Computed values

## single-layer AlInSe₂Te with the α-In₂Se₃ structure, layer sequence Se–Al–Te–In–Se from the bottom, the polar form is the one with its fourfold metal below, in a form that is polar, but stacked as AbBaC, on its own relaxed lattice
r²SCAN+rVV10 results
remark: not checked against measurements
energy relative to the polar phase: -17.55 meV per 5-atom cell

## reaction Ir(Cp)* → Ir(cyclo[CCHCHCHCH])* + H* on Ir(100)
r²SCAN+rVV10//rev-vdW-DF2 results
remark: this method puts whole depositions too far uphill; an adsorbate's ring lies on the surface, and has nearly left its metal
reaction energy with each species adsorbed separately: 0.06 eV